r2SCAN+rVV10 predicts that PbBi2O6 (lead bismuth oxide) [No. 162] has a mean electron effective mass of 0.38 m_e.
PBEsol+DMFT gives BiNiO3 (bismuth nickel oxide) [No. 161] (+2% uniaxial strain along [0001]) a largest lasting moment of a d shell in the paramagnet of 0.635 μB, a largest instantaneous moment of a d shell of 1.385 μB and a mass enhancement of the quasiparticles of 2.715.
MS2 predicts that Cr2TaMoC4 (chromium tantalum molybdenum carbide) [No. 25] (-1.5% uniaxial strain along [010]) has a calculated band gap of 0.00 eV.
PBEsol+DMFT predicts that MnRuIrGa intermetallic [No. 160] has a largest lasting moment of a d shell in the paramagnet of 3.223 μB and a largest instantaneous moment of a d shell of 3.462 μB.
r2SCAN predicts that SrCd2As2 [P-3m1] (-0.8% uniaxial strain along [0001]) has a calculated smallest direct gap of 0.683 eV.
LDA gives P2S3 [No. 14] (on the lattice of As2S3) a hole mass (harmonic mean over directions) of 1.531 m_e.
r2SCAN predicts that ErAlSi2 (erbium aluminum silicide) [No. 164] has a density of states within about 0.2 eV of the Fermi level of 0.688 states/eV per atom, a spin polarisation near the Fermi level of -67.64 % and a largest spin moment on one atom of 2.879 μB.
PET-OMat-S (machine-learned potential) gives MnCo4Al2Cd intermetallic [No. 47] a volume of 12.5 Å³/atom.